DFT results

formula; space group; functional; result
Li5CrCl8; Cmmm; r²SCAN+U; "E_hull 0.0 meV/atom; volumetric mass density 2.31 g/cm³"
cubic Fe9Co7; Pm-3m, #221; DFT-r2SCAN; "first moment of the normalized iron partial phonon density of states 238 cm⁻¹; first moment of the normalized cobalt partial phonon density of states 232 cm⁻¹"
YCu3S3; R-3; DFT-r2SCAN; "mean onsite force constant of the yttrium atoms 128 N/m; mean onsite force constant of the copper atoms 50 N/m; mean onsite force constant of the sulfur atoms 133 N/m"
tetragonal KCoO2; P4/nmm, #129; DFT-HSE06; "high-frequency dielectric constant 3.62; index of refraction 1.90; double refraction 0.039; reflectivity below the band gap 0.097; electronic part of the polarisability (α_el) 6.36 Å³ per formula unit"